DFT results

Compound	Symmetry	Theory	V/N [Å³/atom]
Ru9Sn4Ti7	I-4	r2SCAN meta-GGA	15.4